Computed values

intermetallic Rb2SrIn [P4/mmm, tetragonal] was studied in HISS+SOC, where its lowest optical phonon frequency at Γ (imaginary shown as negative) equals 27.12 cm-1.
Within DFT (r2SCAN), MgCu2In2S5 [Cm] (+1.5% biaxial strain in the (010) plane) is found to have a lowest optical phonon frequency at Γ (imaginary shown as negative) of 48.82 cm-1.